pseudomorphic Al0.25Ga0.75As on GaAs(001), Ga atom (bonded to 1 Ga at 2.37 Å and 3 As at 2.48 to 2.50 Å; bonded to the added Ga; 6.3 Å into the Al0.25Ga0.75As from the interface) at Ga on As's site (charge -2; 5.0 Å into the Al0.25Ga0.75As from the interface) in a stack by HSE06 ΔSCF (remark: atoms' shifts narrowly missed their lab check; one small model of the interface; the alloy is an ordered stand-in; includes this model's interface dipole) -> Ga 2p core-level shift relative to the mean binding energy inside defect-free GaAs -1.25 eV
amorphous indium gallium oxide with an atomic In:Ga ratio of 2:1, Ga atom (neighbours O at 1.84, 1.86, 1.96 and 2.03 Å; H at 1.75 Å; nearest metal In at 2.97 Å; 1.75 Å from the defect) at an O vacancy holding one H (charge +1; as H on metal; the missing O was bonded to 2 In and 2 Ga; nearest metals Ga at 2.0 Å, In at 2.0 Å, In at 2.2 Å, Ga at 2.5 Å and Ga at 3.7 Å) by r2SCAN ΔSCF (remark: not checked against measurements; a learned potential made the glass; without the cell's charged background, about 0.2 eV higher per unit of positive charge) -> Ga 2p BE shift vs. mean Ga BE of the defect-free film -0.04 eV
SiO2 on GaN(1-100), Ga atom (bonded to 3 N at 1.97 to 2.07 Å and 1 Ga at 2.65 Å; 1.9 Å from the defect's centre; 4.5 Å into the GaN from the interface) (the higher in binding energy of 2 such) at an N vacancy (charge -1; 3.4 Å into the GaN from the interface) in a stack by PBEsol ΔSCF on HSE06 geometries (remark: atoms' shifts narrowly missed their lab check; one small model of the interface) -> Ga 2p core-level shift relative to the mean binding energy inside defect-free GaN -0.83 eV, Ga 2p initial-state shift with respect to the average binding energy in the interior of the GaN without the defect -0.40 eV, core-hole screening term in the gallium 2p photoemission shift from the mean line inside the GaN before the defect is introduced -0.43 eV
amorphous multicomponent oxide with In, Ga and Zn cations in a mole ratio of 2:3:1, Ga atom (neighbours O at 1.82, 1.85, 1.88 and 1.88 Å; nearest metal Ga at 3.06 Å; 2.41 Å from the defect) at interstitial H (charge +1; as a hydroxyl; nearest metals Ga at 2.4 Å, Ga at 2.6 Å, In at 2.7 Å, Ga at 2.8 Å and Ga at 3.0 Å) by HSE06 ΔSCF on r2SCAN geometries (remark: not checked against measurements; a learned potential made the glass; without the cell's charged background, about 0.2 eV higher per unit of positive charge) -> Ga 2p BE shift vs. mean Ga BE of the defect-free film 0.38 eV
gallium nitride, pair made of calcium substituting for gallium and the nitrogen vacancy, charge +2, atom: Ga with 3 N at 1.86 to 1.87 Å, 2.4 Å from the defect by r2SCAN ΔSCF (remark: such values missed their lab check, which had only other elements) -> Ga 2p core-level binding energy shift from the defect-free crystal 1.66 eV, Ga 2p BE shift due to initial-state effects, relative to the perfect lattice 1.87 eV, final-state relaxation contribution to the Ga 2p BE shift from the perfect-lattice value -0.21 eV
amorphous multicomponent oxide with In, Ga and Zn cations in a mole ratio of 1:3:6, Ga atom (neighbours O at 1.82, 1.85, 1.85 and 1.95 Å; nearest metal In at 3.05 Å), defect-free, melt-quenched sample 8 by r2SCAN ΔSCF (remark: not checked against measurements; a learned potential made the glass) -> Ga 2p BE shift vs. mean Ga BE of the defect-free film 0.18 eV
magnesium oxide, pair made of boron substituting for magnesium and gallium substituting for magnesium, charge +2, atom: Ga with 6 O at 1.98 to 2.10 Å, part of the defect by HSE06 ΔSCF on r2SCAN geometries (remark: such values missed their lab check, which had only other elements) -> Ga 2p XPS chemical shift vs. Ga on the Mg site (q = +1) 0.05 eV
amorphous gallium zinc oxide with an atomic Ga:Zn ratio of 2:1, Ga atom (neighbours O at 1.82, 1.83, 1.88 and 1.89 Å; nearest metal Zn at 2.85 Å; 3.8 Å from the defect) at interstitial H (charge +1; as a hydroxyl; nearest metals Ga at 2.3 Å, Zn at 2.6 Å, Zn at 2.6 Å, Ga at 3.0 Å and Zn at 3.3 Å) by r2SCAN ΔSCF (remark: not checked against measurements; a learned potential made the glass; without the cell's charged background, about 0.2 eV higher per unit of positive charge) -> Ga 2p BE shift vs. mean Ga BE of the defect-free film 0.29 eV
pseudomorphic Al0.25Ga0.75N on GaN(0001), Ga atom (bonded to 4 N at 1.92 to 1.95 Å; 3.8 Å from the defect's centre; 6.2 Å into the GaN from the interface at the Ga face (0001) of GaN) at interstitial H (charge -1; 2.9 Å into the GaN from the interface at the Ga face (0001) of GaN) in a stack by PBEsol ΔSCF on HSE06 geometries (remark: atoms' shifts narrowly missed their lab check; one small model of the interface; the alloy is an ordered stand-in) -> E_B(Ga 2p, with defect) − E_B(Ga 2p, same atom without defect) -0.42 eV, initial-state term of ΔE_B(Ga 2p) relative to the same atom in the defect-free model -0.41 eV, Ga 2p chemical shift due to final-state effects, relative to the same atom in the defect-free system -0.01 eV
amorphous In-Ga oxide (In:Ga = 1:5), Ga atom (with a share of the trapped electrons; neighbours O at 1.86, 1.88 and 1.92 Å; nearest metal Ga at 2.59 Å; 1.59 Å from the defect) at an O vacancy (charge 0; the missing O was bonded to 3 Ga; nearest metals Ga at 1.4 Å, Ga at 1.6 Å, Ga at 2.8 Å, Ga at 3.2 Å and Ga at 3.4 Å) by HSE06 ΔSCF on r2SCAN geometries (remark: not checked against measurements; a learned potential made the glass) -> Ga 2p BE shift vs. mean Ga BE of the defect-free film -0.53 eV
amorphous gallium zinc oxide with an atomic Ga:Zn ratio of 1:1, Ga atom (neighbours O at 1.79, 1.83, 1.89 and 1.99 Å; nearest metal Zn at 2.76 Å; 2.69 Å from the defect) at an O vacancy (charge +2; the missing O was bonded to 2 Ga and 1 Zn; nearest metals Ga at 1.8 Å, Zn at 2.5 Å, Ga at 2.6 Å, Ga at 2.7 Å and Ga at 3.4 Å) by r2SCAN ΔSCF (remark: not checked against measurements; a learned potential made the glass; includes a lasting rearrangement of the glass; without the cell's charged background, about 0.2 eV higher per unit of positive charge) -> Ga 2p BE shift vs. mean Ga BE of the defect-free film 0.97 eV
amorphous indium gallium oxide with an atomic In:Ga ratio of 3:1, nearest metal to an H on metal at an O vacancy holding two H (charge 0) by HSE06 ΔSCF on r2SCAN geometries (remark: not checked against measurements; a learned potential made the glass) -> Ga 2p XPS binding-energy shift from the element's average in the defect-free film (mean over 9 Ga-occupied sites) -0.17 eV, ΔE_B(Ga 2p) relative to the Ga average in the defect-free film (minimum of 9 Ga sites) -0.78 eV, maximum ΔE_B(Ga 2p) over 9 Ga-occupied sites, referenced to the mean for Ga in the defect-free film 0.15 eV, Ga 2p XPS BE shift variability between sites where the probed atom is Ga (1 SD, n = 9) 0.28 eV, relative Ga 2p binding energy (Ga mean in the defect-free film set to zero), mean across the 6 sites with 3 O + 1 H coordination -0.23 eV, relative Ga 2p binding energy (Ga mean in the defect-free film set to zero), mean across the 3 sites with 4 O + 1 H coordination -0.05 eV